Calculated properties

compound	case	method	remark	reaction threshold energy from thermochemistry at 0 K [eV]
gas-phase dissociative electron attachment e⁻ + Sb(NMe2)3 → Sb(NMe2)2⁻ + NMe2	-	B2GP-PLYP-D3(BJ)//ωB97X-D3(BJ)	not checked against measurements	1.32
dissociative electron ionization of gaseous Ir(allyl) to Ir⁺, an allyl radical and 2 electrons	-	CCSD(T)//ωB97X-D3(BJ)	not checked against measurements; a large triples correction; includes a large, rough spin-orbit shift; a ground state's spin is unsure	11.94
O⁻ + MoS⁺ ion-pair channel of gas-phase MoOS under electron impact	-	B2GP-PLYP-D3(BJ)//ωB97X-D3(BJ)	not checked against measurements; spin-contaminated	12.63
gas-phase dissociative ionization e⁻ + Ru(allyl)(cod) → Ru(allyl)⁺ + cod + 2 e⁻	cod: 1,5-cyclooctadiene	ωB97M-V//ωB97X-D3(BJ)	not checked against measurements	9.42